Simulation summary

Q: What does r2SCAN+U give for MoO(SO4) [P4/n]?
A: The formation energy per atom is -1.58 eV/atom.

Task: estimate the HSE06+D3 result for ZnGa2SnP4 [Pc].
Answer: formation energy per atom -0.36 eV/atom

Task: estimate the r2SCAN+rVV10 result for Sb2 Sr1 Zn2 [C2/m].
Answer: formation energy per atom -0.52 eV/atom

Task: estimate the DFT-r2SCAN result for Cl3 K1 Tl2 [Cmmm].
Answer: formation energy per atom -1.52 eV/atom

Task: estimate the DFT-HSE06 result for Al4 Cu4 P12 Se4 Si7 [P-4].
Answer: formation energy per atom -0.46 eV/atom

Task: estimate the DFT-r2SCAN result for Mg3HfNi8Ga4 [P-6m2].
Answer: formation energy per atom -0.36 eV/atom

Q: What does DFT-PBEsol give for C7 Ca1 [Cmmm]?
A: The formation energy per atom is -0.07 eV/atom.

Task: estimate the DFT-r2SCAN result for terbium niobate (TbNbO$_4$) [P2/c].
Answer: formation energy per atom -3.47 eV/atom